DFT results

* ZrMo2B4 (space group C2/m), Ta substituting for Mo, 1 in 10: rev-vdW-DF2 (remark: doubtful: it includes the strain energy of another functional's geometry) substitution energy -0.89 eV
* Mg2MnCl6, neutral Mn-on-Mg antisite in a sheet, 27-atom cell: r2SCAN+rVV10 electron affinity 3.77 eV
* Co4FeNi4 (space group I4/mmm): PBEsol+SOC net magnetic moment 1.29 μB per atom
* GaSe2Tl (space group I4/mcm), (100)-oriented surface, 8.0 Å thick layer: MS1 computed smallest direct gap 1.160 eV
* C2SbSc3 (space group P6_3/mmc), neutral C vacancy defect (VC), 36-atom supercell, referenced to the pure elements: PET-OMat-S (machine-learned potential) formation energy 0.17 eV
* ordered Mg2.5Zn0.5In (space group C2/m), neutral Zn-on-Mg antisite (ZnMg) (next to 8 Mg and 4 Zn), 32-atom supercell, referenced to the pure elements: DFT (r2SCAN) formation energy -0.09 eV
* Se3Y2 (space group Fddd), (001)-oriented surface, 18.1 Å thick layer: DFT (PBEsol) electron affinity 3.84 eV
* Mn2CoZn (space group F-43m), (110) surface, 8.0 Å film: hybrid DFT (HSE06) computed band gap 0.00 eV